A Li-for-Ga substitution adjacent to a N vacancy (Li_{Ga}–V_{N}) in gallium nitride was studied in hybrid DFT (HSE06), where its E(+/-) - E_VBM equals 1.29 eV and its E_CBM - E(+/-) equals 1.91 eV.

Within r2SCAN with HSE06 band edges, an Al-for-Ge substitution (Al_{Ge}) in ScGeSbO₆ (space group P4₂nm, #102) (remark: further charges may be stable) is found to have an acceptor ionization energy (0/-) of 0.70 eV and an E_CBM - E(0/-) of 3.09 eV.